Simulation summary

| Crystal | Symmetry | System | Theory | Remark | Result |
|---|---|---|---|---|---|
| RbSbS$_2$ | P-1, No. 2 | antimony-on-sulfur antisite defect, 2i site at (0.29, 0.38, 0.62) | r²SCAN+rVV10 with HSE06 band edges | - | charge-state transition level (3+/+) referenced to the VBM 0.89 eV; charge-state transition level (3+/+) under the CBM 1.80 eV; charge-state transition level (+/0) referenced to the VBM 1.04 eV; charge-state transition level (+/0) under the CBM 1.65 eV; charge-state transition level (0/-) referenced to the VBM 1.36 eV; charge-state transition level (0/-) under the CBM 1.33 eV |
| MgPd2Cu | Fm-3m | (100) surface, ending in 2 Pd over MgCu | DFT-r2SCAN | - | electron work function 4.4 eV |
| monoclinic HfO2 | P21/c | C on O's site next to interstitial H | DFT-HSE06 | C_O–H_i(+7) may not be converged; the host may rearrange around C_O(+6); C_O(+6) may not be converged | pairing energy for Fermi level at the host's own trapped hole's level (energy cost of separating the pair) -1.83 eV |
| W$_2$MoSe$_2$S$_4$ | P-6m2, No. 187 | tungsten vacancy | r²SCAN+rVV10 with HSE06 band edges | further charges may be stable | charge-state transition level (0/-) referenced to the VBM 0.36 eV; charge-state transition level (0/-) under the CBM 1.12 eV; charge-state transition level (-/3-) referenced to the VBM 0.89 eV; charge-state transition level (-/3-) under the CBM 0.58 eV |
| CdSn$_x$Ge$_{1-x}$As$_2$ (x = 0.5) | I-42d, No. 122 | random-alloy phase | r²SCAN+rVV10 | - | ΔE$_f$ -0.2 eV/atom |
| zinc-blende SiGe | - | complex of a germanium vacancy and a tin atom occupying a germanium lattice site, modeled as an ordered alloy | DFT-r2SCAN | Sn_Ge–v_Ge(-2) can rearrange into a lower defect; Sn_Ge(0) can rearrange into a lower defect; v_Ge(-2) can rearrange into a lower defect | pairing energy for Sn$_\text{Ge}^{0}$ + V$_\text{Ge}^{2-}$ → (Sn$_\text{Ge}$-V$_\text{Ge}$)$^{2-}$ (energy cost of separating the pair) 0.26 eV |
| NaPO$_3$ | P-1, No. 2 | fluorine atom occupying an oxygen lattice site, 2i site at (0.13, 0.73, 0.51) | DFT-HSE06 | - | charge-state transition level (+/-) referenced to the VBM 4.51 eV; charge-state transition level (+/-) under the CBM 2.70 eV |
| La$_2$(SeO$_3$)$_3$ | Pnma, No. 62 | magnesium atom occupying a lanthanum lattice site | r²SCAN with HSE06 band edges | further charges may be stable | number of unpaired electrons in the +1 charge state 0.00; number of unpaired electrons in the 0 charge state 1; number of unpaired electrons in the -1 charge state 0.00 |
| LaYPt$_2$Ga$_2$ intermetallic | P-3m1, No. 164 | (01-12) facet, Pt-terminated, with Ga beneath | DFT-r2SCAN | - | electron work function 3.0 eV |
| β-PbO | Pbcm | Cl on O's site | DFT-HSE06 | - | charge-state transition level (+/0) referenced to the VBM 2.96 eV; charge-state transition level (+/0) under the CBM 0.00 eV |
| Zr$_x$Cr$_{1-x}$O$_2$ (x = 0.938) | P2$_1$/c, No. 14 | random-alloy phase | DFT-r2SCAN | - | atomic volume 12 Å^3/atom |
| CaFe2Sb2(PO4)6 | R-3 | (10-14) surface, ending in half a plane of O over 2 O and FeSb, from the bulk band edges | DFT-HSE06 | - | VBM depth below vacuum 8.8 eV |